First-principles data

Q: What does r²SCAN give for CrMoN2 (P-1)?
A: The net spin moment is 0.00 μB per atom.